First-principles data

CuAu-ordered GaAlAs2 [P-4m2] by GGA-PBEsol -> frequency of the lowest Γ-point optical mode (negative values denote imaginary frequencies) 83.25 cm-1
chalcopyrite AgAlSe2 [I-42d], -4.5% biaxial strain in the (100) plane by PBE+D4 -> frequency of the lowest Γ-point optical mode (negative values denote imaginary frequencies) -25.40 cm-1